Calculations on V_O with added N near the a-HfO2/a-SiO2 interface (model 2) (1.0 Å into the amorphous HfO2 from interface 1) with TASK (remark: one site in one model; a metastable level in HSE06; includes a wider rearrangement of the stack; an unsure charge correction; the same calculation in HSE06 missed its lab check) yield a +4/+3 CTL referenced to the VBM of amorphous HfO2 of 1.36 eV.
With HISS, we obtain for oxygen interstitial near the heterointerface of an amorphous HfO2 film on amorphous Al2O3 (1.8 Å into the amorphous HfO2 from interface 1, bonded to 2 Al + 1 O at charge +2, bonded to 4 Al at charge -2) (remark: one site in one model; a metastable level in HSE06; not converged with the cell's size; its depth differs with its charge; the same calculation in HSE06 missed its lab check) a -1/-2 CTL referenced to the VBM of amorphous HfO2 of 1.55 eV.